Crystal; Space group; Functional; Remark; Result; measured
MnNi6Zn2; Fmmm, No. 69; r2SCAN meta-GGA; -; "magnetisation 0.73 T; spin polarisation at Fermi level -50 %"; -
Sc5Ni2Sb; I4/mcm, No. 140; r2SCAN meta-GGA; -; "mean Bader basin volume (Sc) 13.7 Å³; mean Bader basin volume (Ni) 25.7 Å³; mean Bader basin volume (Sb) 38.8 Å³"; -
PrFeGe3; I4mm, No. 107; r2SCAN meta-GGA; -; "colour CIELAB (L*) 79; colour CIELAB (a*) 0.00; colour CIELAB (b*) 1; colour CIELAB (C*) 1"; -
B2 TlBr; -; r2SCAN+rVV10; -; "electron density of states mass 0.44 m_e; effective density of conduction states at 300 K 7.4e+18 per cm³; distance to the next conduction band 3.81 eV; hole mass 0.42 m_e; hole density of states mass 0.84 m_e; effective density of valence states at 300 K 1.9e+19 per cm³"; hole mass 0.7 m_e (cubic, polaron)
Ti8CoNi3; P4/mmm, No. 123; r2SCAN meta-GGA; -; states at the Fermi level 0.69 per eV per atom; -
Ba4PaRu3O12; Cm, No. 8; r2SCAN meta-GGA; -; electron mass (along b) 2.8 m_e; -
Hf2Ni2Al; Cmmm, No. 65; r2SCAN meta-GGA; -; "interband ε2 (0.5 eV) 58; interband ε2 (0.75 eV) 43; interband ε2 (1 eV) 34; interband ε2 (1.25 eV) 31; interband ε2 (1.5 eV) 21; interband ε2 (2 eV) 16"; -
Sr2Cu7Al12; P-3, No. 147; r2SCAN meta-GGA; -; "mean Bader charge (Sr) 1.31 e; mean Bader charge (Cu) -2.33 e; mean Bader charge (Al) 1.14 e"; -
Fr2NiMnF6; R3m; r2SCAN+U; -; "sizes of spin moments (with spin-orbit coupling, Ni) 1.74 μB; sizes of spin moments (with spin-orbit coupling, Mn) 4.28 μB; net spin moment (with spin-orbit coupling) 2.00 μB per formula unit"; -
SeI2; Fd-3m, No. 227; r2SCAN+rVV10; -; formation energy 0.16 eV/atom; -
Sr8Bi4OF2; I4/mmm, No. 139; r2SCAN+rVV10; -; formation energy -2.03 eV/atom; -
Zn2Ga3; C2/m, No. 12; r2SCAN meta-GGA; -; formation energy 0.11 eV/atom; -
Mg3Ni2Sn; Fd-3m, No. 227; r2SCAN meta-GGA; metallic, and in good metals electrons carry most of the heat; "bulk over shear modulus 1.95; longitudinal sound speed 5.33 km/s; transverse sound speed 2.94 km/s; mean sound speed 3.28 km/s; Debye temperature 380 K; minimum lattice thermal conductivity 0.95 W/(m K)"; -
Ag2USb2S6; C2/m, No. 12; r2SCAN shifted to the HSE06 gap; -; "refractive index at long wavelengths 3.12; electronic permittivity 9.70; refractive index at 589 nm 3.87; birefringence at long wavelengths 0.569; birefringence at 589 nm 1.416; onset of direct absorption at 1 per μm 1.78 eV"; -
CuMnRuO6; P-31c; r2SCAN+U; -; formation energy -1.20 eV/atom; -
La3Pt3Al8; C2/m; r2SCAN meta-GGA; -; "electrons per atom (filled shells, Al 3p) 2.1; band centre from the Fermi level (filled shells, Al 3p) -3.24 eV"; -